Computed values

| compound | case | functional | remark | result |
|---|---|---|---|---|
| Sn-doped polar orthorhombic Hf0.5Zr0.5O2 (Pca2₁) with Sn on 6.25% of cation sites | (111) film, -2% biaxial strain, Hf15Zr15Sn2O64 SQS cell, homogeneous polarization switching via Pbcm with O crossing the cation planes | r²SCAN | not checked against measurements | polarization reversal barrier 144.0 meV per formula unit; end-point energy difference of the switching path (final minus initial) at fixed dopant arrangement -2.7 meV per formula unit; spontaneous polarisation along c, taken as half the switched charge 68.0 μC cm⁻² |
| polar orthorhombic (Pca21) ZrO2 with La on 6.25% of the cation sites and compensating vacancies on 1.56% of the O sites | (001) film at 0% biaxial strain, one quasi-random Zr30La2O63 cell, lowest unconstrained path found for polarization reversal in 32 formula units | DFT-LDA | not checked against measurements | polarization reversal barrier 19.2 meV per formula unit |
| polar orthorhombic (Pca21) HfO2 with La on 6.25% of the cation sites and compensating vacancies on 1.56% of the O sites | (111) film, biaxial strain ε = 0%, one Hf30La2O63 quasirandom cell, lowest-lying unconstrained +P to −P path found, 32 f.u. | r2SCAN+rVV10 | not checked against measurements; the saddle is unconfirmed | polarization reversal barrier 35.5 meV per formula unit |
| Gd- and F-doped o-Hf0.5Zr0.5O2 (Pca2₁), Gd on 12.5% of cation sites and F on 6.25% of anion sites | all stresses relaxed to zero, one SQS model Hf14Zr14Gd4O60F4, homogeneous (not domain-wall) switching with polar and spacer layers swapped | r²SCAN | not checked against measurements | polarization reversal barrier 75.0 meV per formula unit; end-point energy difference of the switching path (final minus initial) at fixed dopant arrangement 54.4 meV per formula unit; spontaneous polarisation along c, taken as half the switched charge 46.0 μC cm⁻² |
| polar orthorhombic (Pca21) HfO2 with Sc on 3.12% of the cation sites and H on 1.56% of the anion sites | stress-free, one quasi-random Hf31ScO63H cell, lowest unconstrained path found for polarization reversal in 32 formula units | r2SCAN+rVV10 | not checked against measurements | polarization reversal barrier 59.4 meV per formula unit |
| (Be, Sn)-codoped w-AlN with Be on 4.17% and Sn on 4.17% of cation sites | zero stress, one Al44Be2Sn2N48 SQS supercell, best unconstrained minimum-energy path found for switching 48 f.u. | HSE06 on r2SCAN+rVV10 geometries | not checked against measurements | polarization reversal barrier 87.6 meV per formula unit |
| polar orthorhombic (Pca21) Hf0.5Zr0.5O2 with Sr on 3.12% of the cation sites and compensating vacancies on 1.56% of the O sites | (111) film, 0% biaxial strain, Zr16Hf15SrO63 SQS cell, homogeneous polarization switching via the tetragonal phase | GGA-PBEsol | not checked against measurements | polarization reversal barrier 54.5 meV per formula unit; end-point energy difference of the switching path (final minus initial) at fixed dopant arrangement 26.8 meV per formula unit; spontaneous polarisation along c, taken as half the switched charge 49.4 μC cm⁻² |
| (Mg, Si)-codoped w-AlN with Mg on 8.33% and Si on 8.33% of cation sites | (0001) film, -1% biaxial strain, Al40Mg4Si4N48 SQS cell, homogeneous polarization switching via the h-BN-like structure | HSE06 on r2SCAN+rVV10 geometries | not checked against measurements | polarization reversal barrier 495.2 meV per formula unit |
| Al- and H-doped o-ZrO2 (Pca2₁), Al on 6.25% of cation sites and H on 3.12% of anion sites | all stresses relaxed to zero, one SQS model Zr30Al2O62H2, homogeneous (not domain-wall) switching with polar and spacer layers swapped | r²SCAN | not checked against measurements | polarization reversal barrier 37.0 meV per formula unit; end-point energy difference of the switching path (final minus initial) at fixed dopant arrangement 30.1 meV per formula unit; spontaneous polarisation along c, taken as half the switched charge 43.3 μC cm⁻² |